Computed values

Compound & Symmetry & System & Functional & Remark & Electron band mass [m0] & observed \\
\hline
ordered GaSe₀.₂₅S₀.₇₅ & P3m1, No. 156 & +3.6% biaxial strain in the (0001) plane & PBE+D3(BJ) & - & 0.13 & - \\
silica & P6₂22, No. 180 & +1.5% uniaxial strain along [1-100], other dimensions held & GGA-PBE & - & 0.52 & SiO2 (amorphous): electron mass 0.5 m_e (film, tunnelling effective mass, thermally grown thin oxide, Fowler-Nordheim tunnelling) \\
ZnPbSSe & P3m1, No. 156 & - & LDA & - & 0.35 & - \\
MgB₂ZrO₆ & R3̄, No. 148 & -1.5% biaxial strain in the (0001) plane & GLLB-SC & - & 2.26 & - \\
h-BN & P63/mmc & -3% uniaxial strain along [11-20] & GGA-PBE & - & 0.53 & - \\
AuLiO & I4/mmm, No. 139 & - & r2SCAN+D3(BJ)-ATM & - & 0.39 & - \\
Ge2SiN4 & Cc & -2% uniaxial strain along [010] & GGA-PBEsol & - & 0.31 & - \\
AlYLa₂O₆ & C2/m, No. 12 & on the lattice of La2ScAlO6 & LDA & - & 1.02 & - \\
ordered KTa₀.₅Nb₀.₅O₃ & P4mm, No. 99 & +2% biaxial strain in the (001) plane, other dimensions held & r²SCAN & doubtful & 0.45 & - \\
Zr₂MgO₅ & Cmcm, No. 63 & - & GGA-PBEsol & - & 1.46 & - \\
α-molybdenum ditelluride & - & +1.2% uniaxial strain along [1-100] & rVV10 & doubtful & 0.56 & - \\
ordered Sn₀.₅Ge₀.₅O & Cm, No. 8 & - & r²SCAN & - & 0.43 & - \\